Calculated properties

| Compound | Symmetry | System | Theory | Calculated width of the largest electronic gap close to EF [eV] | Calculated energy of the lowest unoccupied state relative to the highest occupied state [eV] |
|---|---|---|---|---|---|
| Ga2AlSb3 | P3m1 | neutral native gallium interstitial, 24 atoms/cell | GGA-PBE | 0.246 | 0.000 |